Crystal & Space group & System & Method & Remark & Isotropic component of the ¹⁷⁷Hf hyperfine tensor [MHz] & Axial part (A∥ − A_iso)/2 of the ¹⁷⁷Hf hyperfine tensor [MHz] \\
\hline
monoclinic HfO2 & P21/c & S on O's site next to interstitial H, charge 0, spin 1/2, on the O site with 3 Hf at a mean 2.08 Å, about C1 symmetry, nucleus: Hf with 1 H at 1.98 Å, 6 O at 2.05 to 2.39 Å and 1 S at 2.39 Å, 1.98 Å from the atom with the most spin & DD-PBE0 on HSE06 geometries & this charge is never the stable one; the isotropic part lacks core polarization & -17.4 & 8.01 \\
ZrHfO4 & Pc & Hf-site Fe, polar orthorhombic phase, Hf and Zr in alternate (001) planes, charge +1, spin 5/2, about C1 symmetry, nucleus: Hf with 7 O at 2.02 to 2.29 Å, 4.07 Å from the atom with the most spin & DD-PBE0 on HSE06 geometries & hardly checked against measurements for such a metal; a lower, rearranged state exists; the isotropic part lacks core polarization & -2.65 & 0.06 \\